Simulation summary

β-AlLi (Fd3̄m) (uniaxial strain ∥ [111]: +1.5%) was studied in PW91 (remark: doubtful), where its basal-plane Drude plasma energy ħω_p equals 2.667 eV.
Within r2SCAN meta-GGA, CdTi₂ (I4/mmm) (under biaxial strain of +0.8% in the (001) plane) (remark: doubtful) is found to have a basal-plane Drude plasma energy ħω_p of 3.170 eV.
Within r2SCAN meta-GGA, TaAs (P-6m2) (remark: doubtful) is found to have a basal-plane Drude plasma energy ħω_p of 1.642 eV.